Simulation summary

At the N12 level, the (001) surface of LiBeN (P21/c) (7.1 Å film) shows an E_vac − E_VBM of 4.68 eV.